SrPo (space group Fm-3m) / the relaxation of a second structure type (r2SCAN) / calculated Eg^KS(zinc-blende phase) − Eg^KS(initial phase) 0.53 eV / volume difference of the zinc-blende polymorph relative to the original structure 37.0 %